First-principles data

According to DFT-PBEsol, a (010) film of Ca2AlSi (about 11 Å thick (on the ordered crystal's own axes), with Sr for the outermost Ca) has an average distance from each atom to its closest neighbor of 2.801 Å, a separation of the outermost nuclei along the surface normal of 9.367 Å and a shortest interatomic distance between a substituted site and the remainder of the film of 3.050 Å.
At the DFT-r2SCAN level, a (112̄0)-oriented CsInVCl₆ surface (P312, trigonal) (13.0 Å film) (remark: not the ground state) shows an electron affinity (EA) of 3.66 eV.